First-principles data

* Ga₂O₃ with an amorphous structure, O atom (neighbours Ga at 1.84 Å (which has 4 O), Ga at 1.84 Å (4 O), Ga at 1.90 Å (4 O)), defect-free, quenched sample 6, rearranged to a lower form, 1 eV broadening, energy scale calibrated to ZnO's measured peak: r²SCAN with a full core hole (remark: not checked against measurements; a learned potential made the glass) O K-edge XAS cross section at the maximum of the sole peak 1.41 Mb
* indium gallium oxide (amorphous, 2 In per 1 Ga), O atom (neighbours In at 2.07 Å (which has 5 O), In at 2.07 Å (5 O), In at 2.09 Å (6 O)), defect-free, quenched sample 6, 1 eV broadening, energy scale calibrated to ZnO's measured peak: r²SCAN with half a core hole (remark: not checked against measurements; a learned potential made the glass) O K-edge absorption cross section at the 1st of 4 peaks 1.04 Mb, O K-edge XAS peak cross-section (peak 2 of 4) 0.97 Mb, O K-edge XAS peak height (absolute cross section, 3rd of 4 peaks) 0.50 Mb, σ_abs at the 4th of 4 O K-edge maxima 0.45 Mb
* indium zinc oxide (amorphous, 1 In per 3 Zn), O atom (of a hydroxyl; neighbours Zn at 2.01 Å (which has 4 O), In at 2.10 Å (5 O), In at 2.54 Å (6 O); H at 0.997 Å; 1.0 Å from the defect) at interstitial H (charge +1; as a hydroxyl; nearest metals Zn at 2.3 Å, Zn at 2.5 Å, In at 2.8 Å, In at 2.8 Å and In at 3.0 Å), 1 eV broadening, energy scale calibrated to ZnO's measured peak: r²SCAN with a full core hole (remark: not checked against measurements; a learned potential made the glass; includes a lasting rearrangement of the glass) O K-edge absorption cross section at the 1st of 2 peaks 1.34 Mb, O K-edge XAS peak cross-section (peak 2 of 2) 0.74 Mb
* amorphous In-Ga-Zn oxide (In:Ga:Zn = 1:3:2), O atom (neighbours Ga at 1.86 Å (which has 4 O), Ga at 1.92 Å (5 O), In at 2.13 Å (5 O)), defect-free, quenched sample 7, 1 eV broadening, energy scale calibrated to ZnO's measured peak: r²SCAN with a full core hole (remark: not checked against measurements; a learned potential made the glass) O K-edge absorption cross section at the 1st of 2 peaks 1.71 Mb, O K-edge XAS peak cross-section (peak 2 of 2) 0.34 Mb
* amorphous In-Ga-Zn oxide (In:Ga:Zn = 1:2:1), O atom (neighbours Ga at 1.83 Å (which has 4 O), Ga at 1.95 Å (6 O), Zn at 1.98 Å (5 O)), defect-free, quenched sample 8, 1 eV broadening, energy scale calibrated to ZnO's measured peak: r²SCAN with half a core hole (remark: not checked against measurements; a learned potential made the glass) O K-edge absorption cross section at the 1st of 3 peaks 1.28 Mb, O K-edge XAS peak cross-section (peak 2 of 3) 0.94 Mb, O K-edge XAS peak height (absolute cross section, 3rd of 3 peaks) 0.49 Mb
* low-density amorphous InGaZnO₄ (5.53 g/cm³), O atom (neighbours Zn at 1.96 Å (which has 4 O), Zn at 2.14 Å (4 O), In at 2.14 Å (6 O), In at 2.21 Å (3 O); 2.95 Å from the defect) at an O vacancy (charge 0; the missing O was bonded to 2 In and 1 Zn; nearest metals In at 1.6 Å, In at 1.9 Å, Zn at 3.4 Å, Zn at 3.4 Å and Zn at 3.5 Å), 1 eV broadening, energy scale calibrated to ZnO's measured peak: r²SCAN with a full core hole (remark: not checked against measurements; a learned potential made the glass) O K-edge XAS cross section at the maximum of the sole peak 1.05 Mb
* amorphous mixed oxide of indium, gallium and zinc in the atomic proportions 3:2:1, O atom (neighbours Ga at 1.83 Å (which has 5 O), In at 2.07 Å (5 O), In at 2.13 Å (6 O)), defect-free, quenched sample 7, 1 eV broadening, energy scale calibrated to ZnO's measured peak: r²SCAN with half a core hole (remark: not checked against measurements; a learned potential made the glass) O K-edge absorption cross section at the 1st of 4 peaks 0.76 Mb, O K-edge XAS peak cross-section (peak 2 of 4) 0.68 Mb, O K-edge XAS peak height (absolute cross section, 3rd of 4 peaks) 0.98 Mb, σ_abs at the 4th of 4 O K-edge maxima 0.52 Mb
* amorphous Ga-Zn oxide (Ga:Zn = 1:2), O atom (neighbours Zn at 1.91 Å (which has 4 O), Zn at 1.96 Å (3 O), Zn at 2.00 Å (4 O), Zn at 2.14 Å (4 O); 2.91 Å from the defect) at an O vacancy (charge +2; the missing O was bonded to 3 Zn; nearest metals Zn at 1.8 Å, Zn at 1.9 Å, Ga at 3.0 Å, Ga at 3.1 Å and Ga at 3.2 Å), 1 eV broadening, energy scale calibrated to ZnO's measured peak: r²SCAN with a full core hole (remark: not checked against measurements; a learned potential made the glass; includes a lasting rearrangement of the glass) O K-edge absorption cross section at the 1st of 5 peaks 1.32 Mb, O K-edge XAS peak cross-section (peak 2 of 5) 0.61 Mb, O K-edge XAS peak height (absolute cross section, 3rd of 5 peaks) 0.58 Mb, σ_abs at the 4th of 5 O K-edge maxima 0.52 Mb, σ_abs at the 5th of 5 O K-edge maxima 0.43 Mb
* amorphous Ga-Zn oxide (Ga:Zn = 2:1), O atom (of a hydroxyl; neighbours Ga at 1.94 Å (which has 4 O), Zn at 2.11 Å (4 O), Zn at 2.14 Å (4 O); H at 0.974 Å; 0.97 Å from the defect) at interstitial H (charge +1; as a hydroxyl; nearest metals Ga at 2.4 Å, Zn at 2.5 Å, Zn at 2.6 Å, Ga at 2.8 Å and Ga at 3.1 Å), 1 eV broadening, energy scale calibrated to ZnO's measured peak: r²SCAN with half a core hole (remark: not checked against measurements; a learned potential made the glass) O K-edge XAS cross section at the maximum of the sole peak 2.00 Mb
* amorphous In-Zn oxide (In:Zn = 1:2), O atom (neighbours Zn at 1.97 Å (which has 4 O), Zn at 2.00 Å (4 O), In at 2.12 Å (6 O), Zn at 2.19 Å (5 O)), defect-free, quenched sample 3, 1 eV broadening, energy scale calibrated to ZnO's measured peak: LAK with a full core hole on r²SCAN geometries (remark: not checked against measurements; a learned potential made the glass) O K-edge absorption cross section at the 1st of 4 peaks 0.88 Mb, O K-edge XAS peak cross-section (peak 2 of 4) 0.66 Mb, O K-edge XAS peak height (absolute cross section, 3rd of 4 peaks) 0.87 Mb, σ_abs at the 4th of 4 O K-edge maxima 0.40 Mb
* gallium zinc oxide (amorphous, 5 Ga per 1 Zn), O atom (neighbours Ga at 1.85 Å (which has 4 O), Ga at 1.89 Å (5 O), Ga at 2.06 Å (6 O)), defect-free, quenched sample 6, 1 eV broadening, energy scale calibrated to ZnO's measured peak: r²SCAN with half a core hole (remark: not checked against measurements; a learned potential made the glass) O K-edge absorption cross section at the 1st of 4 peaks 1.10 Mb, O K-edge XAS peak cross-section (peak 2 of 4) 1.09 Mb, O K-edge XAS peak height (absolute cross section, 3rd of 4 peaks) 0.77 Mb, σ_abs at the 4th of 4 O K-edge maxima 0.72 Mb
* amorphous mixed oxide of indium, gallium and zinc in the atomic proportions 2:3:1, O atom (neighbours Ga at 1.80 Å (which has 4 O), Ga at 1.85 Å (4 O), In at 2.28 Å (5 O); 3.38 Å from the defect) at an O vacancy (charge +2; the missing O was bonded to 1 In and 2 Ga; nearest metals Ga at 2.4 Å, In at 2.5 Å, Ga at 3.4 Å, In at 3.4 Å and Ga at 3.4 Å), 1 eV broadening, energy scale calibrated to ZnO's measured peak: r²SCAN with a full core hole (remark: not checked against measurements; a learned potential made the glass; includes a lasting rearrangement of the glass) O K-edge absorption cross section at the 1st of 3 peaks 0.85 Mb, O K-edge XAS peak cross-section (peak 2 of 3) 1.05 Mb, O K-edge XAS peak height (absolute cross section, 3rd of 3 peaks) 0.37 Mb
* amorphous In-Zn oxide (In:Zn = 5:1), O atom (neighbours Zn at 1.91 Å (which has 4 O), Zn at 1.94 Å (5 O), In at 2.07 Å (5 O), In at 2.34 Å (6 O)), defect-free, quenched sample 5, 1 eV broadening, energy scale calibrated to ZnO's measured peak: r²SCAN with half a core hole (remark: not checked against measurements; a learned potential made the glass) O K-edge absorption cross section at the 1st of 4 peaks 0.95 Mb, O K-edge XAS peak cross-section (peak 2 of 4) 0.90 Mb, O K-edge XAS peak height (absolute cross section, 3rd of 4 peaks) 0.78 Mb, σ_abs at the 4th of 4 O K-edge maxima 0.48 Mb
* indium gallium oxide (amorphous, 1 In per 1 Ga), O atom (neighbours In at 2.02 Å (which has 5 O), In at 2.08 Å (6 O), In at 2.09 Å (5 O)), defect-free, quenched sample 6, 1 eV broadening, energy scale calibrated to ZnO's measured peak: r²SCAN with half a core hole (remark: not checked against measurements; a learned potential made the glass) O K-edge absorption cross section at the 1st of 2 peaks 1.16 Mb, O K-edge XAS peak cross-section (peak 2 of 2) 0.98 Mb
* amorphous In-Ga oxide (In:Ga = 1:2), O atom (neighbours Ga at 1.87 Å (which has 5 O), Ga at 2.06 Å (5 O), In at 2.24 Å (5 O), In at 2.51 Å (6 O)), defect-free, quenched sample 5, 1 eV broadening, energy scale calibrated to ZnO's measured peak: r²SCAN with half a core hole (remark: not checked against measurements; a learned potential made the glass) O K-edge XAS cross section at the maximum of the sole peak 1.36 Mb
* gallium zinc oxide (amorphous, 1 Ga per 1 Zn), O atom (neighbours Zn at 1.90 Å (which has 5 O), Zn at 1.94 Å (4 O), Zn at 1.95 Å (4 O)), defect-free, quenched sample 5, 1 eV broadening, energy scale calibrated to ZnO's measured peak: LAK with a full core hole on r²SCAN geometries (remark: not checked against measurements; a learned potential made the glass) O K-edge absorption cross section at the 1st of 4 peaks 1.04 Mb, O K-edge XAS peak cross-section (peak 2 of 4) 0.65 Mb, O K-edge XAS peak height (absolute cross section, 3rd of 4 peaks) 0.47 Mb, σ_abs at the 4th of 4 O K-edge maxima 0.42 Mb
* amorphous mixed oxide of indium, gallium and zinc in the atomic proportions 1:3:6, O atom (neighbours Zn at 1.92 Å (which has 4 O), Zn at 1.92 Å (4 O), Zn at 1.96 Å (4 O), In at 2.15 Å (6 O); 2.64 Å from the defect) at an O vacancy (charge +2; the missing O was bonded to 1 Ga and 2 Zn; nearest metals Zn at 2.3 Å, Zn at 2.4 Å, Ga at 2.5 Å, Zn at 2.9 Å and Ga at 3.0 Å), 1 eV broadening, energy scale calibrated to ZnO's measured peak: r²SCAN with a full core hole (remark: not checked against measurements; a learned potential made the glass) O K-edge absorption cross section at the 1st of 3 peaks 0.68 Mb, O K-edge XAS peak cross-section (peak 2 of 3) 1.05 Mb, O K-edge XAS peak height (absolute cross section, 3rd of 3 peaks) 0.88 Mb
* indium zinc oxide (amorphous, 2 In per 1 Zn), O atom (of a hydroxyl; neighbours Zn at 2.13 Å (which has 5 O), In at 2.17 Å (6 O), In at 2.27 Å (6 O); H at 0.978 Å; 0.98 Å from the defect) at interstitial H (charge +1; as a hydroxyl; nearest metals Zn at 2.4 Å, In at 2.5 Å, Zn at 2.5 Å, In at 2.9 Å and Zn at 3.1 Å), 1 eV broadening, energy scale calibrated to ZnO's measured peak: r²SCAN with half a core hole (remark: not checked against measurements; a learned potential made the glass) O K-edge absorption cross section at the 1st of 2 peaks 0.89 Mb, O K-edge XAS peak cross-section (peak 2 of 2) 1.29 Mb
* indium gallium oxide (amorphous, 1 In per 5 Ga), O atom (neighbours Ga at 1.89 Å (which has 4 O), Ga at 1.93 Å (5 O), In at 2.25 Å (6 O), Ga at 2.26 Å (5 O)), defect-free, quenched sample 6, 1 eV broadening, energy scale calibrated to ZnO's measured peak: LAK with a full core hole on r²SCAN geometries (remark: not checked against measurements; a learned potential made the glass) O K-edge absorption cross section at the 1st of 3 peaks 1.31 Mb, O K-edge XAS peak cross-section (peak 2 of 3) 0.71 Mb, O K-edge XAS peak height (absolute cross section, 3rd of 3 peaks) 0.72 Mb
* amorphous In-Ga-Zn oxide (In:Ga:Zn = 3:1:1), O atom (neighbours Ga at 1.93 Å (which has 5 O), Zn at 2.08 Å (5 O), In at 2.18 Å (6 O), In at 2.34 Å (6 O)), defect-free, quenched sample 7, 1 eV broadening, energy scale calibrated to ZnO's measured peak: r²SCAN with half a core hole (remark: not checked against measurements; a learned potential made the glass) O K-edge absorption cross section at the 1st of 5 peaks 0.96 Mb, O K-edge XAS peak cross-section (peak 2 of 5) 0.86 Mb, O K-edge XAS peak height (absolute cross section, 3rd of 5 peaks) 0.83 Mb, σ_abs at the 4th of 5 O K-edge maxima 0.88 Mb, σ_abs at the 5th of 5 O K-edge maxima 0.46 Mb
* amorphous mixed oxide of indium, gallium and zinc in the atomic proportions 5:1:6, O atom (neighbours In at 2.06 Å (which has 5 O), In at 2.07 Å (6 O), In at 2.11 Å (6 O)), defect-free, quenched sample 6, 1 eV broadening, energy scale calibrated to ZnO's measured peak: LAK with a full core hole on r²SCAN geometries (remark: not checked against measurements; a learned potential made the glass) O K-edge absorption cross section at the 1st of 3 peaks 0.81 Mb, O K-edge XAS peak cross-section (peak 2 of 3) 0.72 Mb, O K-edge XAS peak height (absolute cross section, 3rd of 3 peaks) 0.41 Mb
* amorphous mixed oxide of indium, gallium and zinc in the atomic proportions 10:1:1, O atom (neighbours In at 2.09 Å (which has 5 O), In at 2.15 Å (5 O), In at 2.18 Å (6 O)), defect-free, quenched sample 1, 1 eV broadening, energy scale calibrated to ZnO's measured peak: LAK with a full core hole on r²SCAN geometries (remark: not checked against measurements; a learned potential made the glass) O K-edge absorption cross section at the 1st of 2 peaks 1.09 Mb, O K-edge XAS peak cross-section (peak 2 of 2) 0.57 Mb
* amorphous mixed oxide of indium, gallium and zinc in the atomic proportions 4:1:1, O atom (neighbours Ga at 1.95 Å (which has 5 O), In at 2.14 Å (5 O), In at 2.16 Å (6 O), In at 2.20 Å (6 O)), defect-free, quenched sample 5, 1 eV broadening, energy scale calibrated to ZnO's measured peak: r²SCAN with a full core hole (remark: not checked against measurements; a learned potential made the glass) O K-edge absorption cross section at the 1st of 2 peaks 1.06 Mb, O K-edge XAS peak cross-section (peak 2 of 2) 0.93 Mb
* amorphous mixed oxide of indium, gallium and zinc in the atomic proportions 1:4:1, O atom (neighbours Ga at 1.81 Å (which has 4 O), Ga at 1.94 Å (6 O), Ga at 1.98 Å (5 O)), defect-free, quenched sample 1, 1 eV broadening, energy scale calibrated to ZnO's measured peak: LAK with a full core hole on r²SCAN geometries (remark: not checked against measurements; a learned potential made the glass) O K-edge absorption cross section at the 1st of 3 peaks 1.05 Mb, O K-edge XAS peak cross-section (peak 2 of 3) 0.85 Mb, O K-edge XAS peak height (absolute cross section, 3rd of 3 peaks) 0.70 Mb